PBEsol, with HSE06's band energies predicts that NaNbS₂ [P6₃/mmc] (carriers: electrons) has an acoustic-mode share of the resistance to electron transport, to the nearest 5 percent of 5 % and a HSE06 electron DOS effective mass of 2.15 m0.

r²SCAN gives a (001)-oriented Ca₇SnN₆ surface [Ibam] (remark: may be polar) a surface energy γ of 1.37 J m⁻².